At the r2SCAN with HSE06 band edges level, a $\mathrm{Fe_{Si}}$ center in zircon-type hafnium(IV) silicate (remark: a further charge may be stable; a charge may not be stable; the carriers may be the host's own; this method missed its lab check) shows a lowest stable charge of -3 e. According to r2SCAN+rVV10, one Sc atom on free-standing pristine monolayer 1T-HfS2 (remark: not checked against measurements; assumes that the spin changes freely) has a barrier to pass through the sheet from where it lands of 3.37 eV. According to r2SCAN on PBEsol geometries, a random distribution of Sn on the Mo sublattice of molybdenum (Mo) [Im$\bar{3}$m] (6.0 defects per 100 lattice sites) has a density of states at the Fermi level of 0.53 states/(eV atom). According to PBEsol on r2SCAN+rVV10 geometries, a shorted capacitor of wurtzite Al0.67Sc0.33N (0001) between Mo(110) electrodes (8 cation planes thick, ordered alloy with zigzag chains of the rarer cation, bcc Mo strained to fit the film, abrupt single-domain model, with Hf in place of all the outermost cations at its top interface, polarized away from the top interface) (remark: the same calculation in HSE06 missed its lab check) has an electron barrier (interface that the polarization points away from) of 0.74 eV, an electron barrier (interface that the polarization points toward) of 1.16 eV, a hole barrier (interface that the polarization points away from) of 2.09 eV and a hole barrier (interface that the polarization points toward) of 1.66 eV. At the LDA on r2SCAN+rVV10 geometries level, a freestanding HfO$_{2}$ membrane with (111) faces and 6 cation layers, derived from the polar oIII polymorph (Pca2_1) (c as the polar axis, per 1×2 cell of area 90 Å²: 2 Y replacing Hf in the innermost layers, 1 O missing, negative surface decorated with 2 H⁺ and positive surface with as many OH⁻) (remark: not checked against measurements; sensitive to the arrangement of H; its sign can depend on which middle layer the dopants took) shows a change on doping in the vacuum-level step (polarization's positive face minus polarization's negative face) of -0.40 eV. According to rev-vdW-DF2, the band of the symmetric Rh-Al stretch of Al bonded to two C and three Rh (mixed with the motion of the slab's own bonds; one mode per cell) at the reacting site before the step Cl* + AlMe2* → AlMe2Cl (earlier: AlMe2Cl monomer dissociates at its bond to Cl) on bare Rh(111) (1.0 nm² cell) has a mean length of the stretching bonds of 2.467 Å. According to HSE06 on r2SCAN geometries, an O atom (bonded to 1 In, 2 Ga and 1 Zn; 3.40 Å from the defect) at interstitial H (charge +1; as a hydroxyl; nearest metals Zn at 2.4 Å, In at 2.6 Å, Zn at 2.8 Å, Ga at 3.2 Å and Ga at 3.4 Å) in amorphous 3:2:1 indium-gallium-zinc oxide (remark: such values missed their lab check; a learned potential made the glass) has a quadrupole coupling C_Q of ¹⁷O of 2.46 MHz. At the ωB97X-D3(BJ) level, the TS of the ligand exchange HfF$_{4}$(g) + SiH(CH$_{3}$)$_{3}$(g) → HfHF$_{3}$(g) + SiF(CH$_{3}$)$_{3}$(g) (on the singlet potential energy surface) shows a Si-F distance (forming bond) of 1.88 Å and a Si-F Mayer bond order (forming bond) of 0.54. According to ωB97M-V/SMD//B3LYP-D4, the cleavage of the Si–O bond in the oxynitride cluster model Si(NH$_{2}$)$_{2}$(OH)–OSiH$_{3}$ of silicon oxynitride by F⁻ and NH$_{4}$⁺ in water (associative mechanism, 3 additional explicit waters, preformed etchant complex at 1 mol/L) (remark: this method missed its lab check) has an electronic energy of the reactant complex relative to the separated reactants of -52.7 kJ/mol, an electronic energy of the first transition state relative to the separated reactants (Si-O forms and H transfer) of 3.3 kJ/mol, an electronic energy of the first intermediate relative to the separated reactants (adduct) of -72.1 kJ/mol, an electronic energy of the second transition state relative to the separated reactants (H transfer) of -40.5 kJ/mol, an electronic energy of the second intermediate relative to the separated reactants (adduct) of -81.7 kJ/mol and an electronic energy of the third transition state relative to the separated reactants (Si-F forms) of -49.9 kJ/mol. According to LAK on r2SCAN geometries, an O atom (bonded to 3 Ga; 3.56 Å from the defect) at an O vacancy (charge +2; the missing O was bonded to 3 Ga; nearest metals Ga at 1.8 Å, Ga at 1.9 Å, Ga at 2.6 Å, Ga at 3.2 Å and Ga at 3.3 Å) in a-GaZnO (Ga:Zn = 5:1) (remark: such values missed their lab check; a learned potential made the glass; includes a lasting rearrangement of the glass) has a quadrupole coupling C_Q of ¹⁷O of 5.45 MHz. According to r2SCAN on r2SCAN+rVV10 geometries, an N atom (bonded to 2 C and Zr, and to Hf of the surface; one of 2 alike) of intact adsorbed Zr(NMe2)4 on fluorinated monoclinic HfO$_{2}$($\bar{1}$11) surface (18.3 F/nm²) (adsorbed at a surface density of 0.76 × 10¹⁴ per cm²) (remark: the surface is metastable, as it has a lower form; a bond of the surface opens) has a Bader charge of N (ground state) of -1.26 e, a Bader charge of N (with the core hole, counting its charge) of -1.20 e, an adsorbate's gain of Bader electrons with the core hole (which overstates the charge transfer) of 0.21 and a range of the initial-state N 1s shifts over the like atoms (highest less lowest) of 0.34 eV. According to harmonic transition-state theory on RPBE//rev-vdW-DF2, the reaction Ru(acac)2(CO)2* + O* → Ru(acac)2(CO)* + CO2* on Ru(10-15) (acac: acetylacetonate) (remark: a lower path, on which other bonds change too, may exist; the barrier may be far too high, as the path may not begin at the reactant's lowest pose; only an estimate, as no saddle converged) has a log10 of the forward rate constant in s⁻¹ (200 °C, per site at unit coverages) of -10.6, a log10 of the forward rate constant in s⁻¹ (300 °C, per site at unit coverages) of -6.5, a log10 of the forward rate constant in s⁻¹ (400 °C, per site at unit coverages) of -3.7 and a log10 of the backward rate constant in s⁻¹ (300 °C, per site at unit coverages) of -14.3.